Computed values

* MgLaScIn (F-43m), neutral Mg vacancy, 32-atom cell: r²SCAN avg. 1NN radial relaxation around the defect (+ outward, − inward) -0.071 Å, largest displacement of a host atom 0.101 Å
* ordered SnS1.25Te0.75 (P3m1), neutral S self-interstitial, 36-atom simulation cell, with respect to the elemental phases: rVV10 defect formation enthalpy ΔHf -0.1 eV
* Fe7Co (I4/mmm), (100)-oriented surface, 4.0 Å thick: r²SCAN DOS within ~0.2 eV of EF 0.934 states/eV per atom, degree of spin polarisation around EF -64.77 %, largest on-site spin moment 2.982 μB
* cadmium cyanamide (CdCN2) (R-3m), Ti substituting for Cd, sublattice concentration 1/16: GGA-PBEsol substitution energy E_sub -1.6 eV
* Pt3Al (P4/mbm): MS1 (remark: doubtful) DOS within ~0.4 eV of EF 0.504 states/eV per atom
* LaAg2Al2 (Cmme): r²SCAN a 6.292 Å, unit-cell parameter b 6.329 Å, c-axis lattice parameter 10.72 Å
* In5N2PAs2 (Cm), Sb substituting for As, sublattice concentration 1/6: r²SCAN substitution energy E_sub 0.9 eV
* U2Ir2Ga (P4/mbm): GGA-PBEsol total magnetic moment per atom 0.1 Bohr magnetons per atom
* BaPt2Ga2 (I4/mmm), neutral Ga vacancy, 25-atom simulation cell, with respect to the elemental phases: MACE-MPA-0 (machine-learned potential) defect formation enthalpy ΔHf 1.3 eV
* Ba6IrO2 (C2/m), (010)-oriented surface, 6.5 Å thick: GGA-PBEsol surface energy γ 0.4 J m⁻²
* Eu4Zn7CuGa8 (I-42m): HSE06 (remark: not the ground state; doubtful) DOS within ~0.4 eV of EF 0.346 states/eV per atom
* Ba2IrO3 (Immm), (010)-oriented surface, 8.0 Å thick: HSE03 work function 2.1 eV
* Ca6S5 (C2/m), (010) surface, 11.9 Å film: PET-MAD-S 1.6+D3(BJ) (machine-learned potential) surface energy γ 1.2 J m⁻²
* La3Rh2NiSn3 (P-62m), (10-10)-oriented surface, 19.4 Å thick: LDA (remark: doubtful: it includes the strain energy of another functional's geometry) surface energy γ 1.3 J m⁻²
* TiRuGe (Pnma): GGA-PBEsol DOS within ~0.4 eV of EF 0.589 states/eV per atom
* GaAl2N3 (C2/m), (100)-oriented surface, 12.3 Å thick: r²SCAN+D3(BJ) electron affinity χ 2.3 eV